{"formula": "tetragonal Sn3Ge5", "sg": "P-4m2, No. 115", "case": "neutral H in an interstitial position (H_{i}), 32-atom host supercell", "xc": "DFT (r2SCAN)", "density of states within about 0.4 eV of the Fermi energy [states/eV per atom]": 0.117}